We ran DFT-r2SCAN on a Si dangling bond (backed by three Si) with added H near the interface of SiO2 on Si0.75Ge0.25(001) strained to Si (in the Si0.75Ge0.25, 0.8 Å away from interface 2) (remark: one site in one model; a lower structure may be missing; the same calculation in HSE06 missed its lab check) and found that its E_b (>0 bound) vs. interstitial H at 8.3 Å in Si0.75Ge0.25, E_F = E_VBM(Si0.75Ge0.25) is 2.33 eV, its hydrogen binding energy (> 0 if bound) relative to the interstitial 8.3 Å within Si0.75Ge0.25, E_F at mid-gap of Si0.75Ge0.25 is 2.54 eV and its H binding energy, interstitial reference 8.3 Å into the Si0.75Ge0.25 (positive = bound), n-type limit with E_F at the Si0.75Ge0.25 CBM is 2.12 eV.
We ran r²SCAN on HSE06 geometries on Si on C's site next to interstitial C in 4H-SiC (space group P63mc) (4H polytype, charge +1, spin 1/2, on the quasi-cubic site of C, about Cs symmetry, nucleus: Si with 4 C at 1.80 to 1.89 Å, 1.8 Å from the atom with the most spin) (remark: this charge is never the stable one) and found that its spin density integrated over the atom's Voronoi cell is -0.001 electrons.